{"compound": "pristine Cu(111) compared to a-HfO2 with a surface OH density of 6.7 per nm²", "system": "initial uptake of tetrakis(ethylmethylamido)hafnium with no inhibitor, precursor at 10 Pa", "method": "transition-state theory on r²SCAN+rVV10 (no better than guessing on published processes)", "remark": "this method missed its lab check on sticking probabilities; first steps on ideal surfaces, not a film's selectivity; one patch of a glass that a learned potential made; this approach missed its lab check on selectivity; uptake on Cu(111) may be too high; uptake on HfO2 may be too high", "log10 of the uptake rate on Cu(111) over that on HfO2 (150 °C)": 0.0, "log10 of the uptake rate on Cu(111) over that on HfO2 (250 °C)": 0.0, "log10 of the uptake rate on Cu(111) over that on HfO2 (350 °C)": 0.0}